First-principles data

1. Si2CN4 (silicon carbodiimide nitride) (space group #41), B at an interstitial site (B(i)): r2SCAN meta-GGA (remark: this charge state isn't settled) QTAIM charge of the B atom with the defect in the +3 charge state 2.29 e
2. baddeleyite-type hafnium(IV) oxide, B at an interstitial site (B(i)): r2SCAN meta-GGA QTAIM charge of the B atom with the defect in the -3 charge state -0.72 e